Computed values

crystal, system, functional, remark, "log10 of the equilibrium fractional coverage by the intact molecule at 250 °C, ignoring reactions"
"methylated amorphous SiO2 as a model for SiOCH, with 2.8 Si–CH3 nm⁻² and 1.4 OH nm⁻²", "H2 adsorbed on a full inhibitor layer of octylphosphonic acid (bound by OctPO3H2 + OH* → PC8H18O3* + H2O; 0.7 per nm²), supercell area 1.45 nm², p_gas = 10 Pa", transition-state theory on optB88-vdW//r2SCAN+rVV10, r2SCAN+rVV10 missed its lab check on layers' densities and losses; one patch of a glass that a learned potential made; the slab may have a lower form, -6.5
pristine Ru(0001), "tetrakis(tert-butoxo)hafnium adsorbed on a full inhibitor layer of butanal (bound by butanal → C4H7O* + ½ H2; 3.8 per nm²), supercell area 1.57 nm², p_gas = 10 Pa", transition-state theory on r2SCAN+rVV10, not checked against measurements; with estimated vibrations, -7.2